Computed values

G0W0@ωB97X-D3(BJ)//ωB97X-D3(BJ) run on gaseous Cu(nacnac)(CNMe), name: (N,N'-dimethyl-2,4-pentanediiminato)(methyl isocyanide)copper (remark: not checked against measurements) finished: binding energy of occupied level 13, counted from the highest, with levels of like energy grouped = 13.0 eV, binding energy of occupied level 14, counted from the highest, with levels of like energy grouped = 13.1 eV, binding energy of occupied level 15, counted from the highest, with levels of like energy grouped = 13.3 eV, binding energy of occupied level 16, counted from the highest, with levels of like energy grouped = 13.4 eV, binding energy of occupied level 17, counted from the highest, with levels of like energy grouped = 13.8 eV, binding energy of occupied level 18, counted from the highest, with levels of like energy grouped = 14.0 eV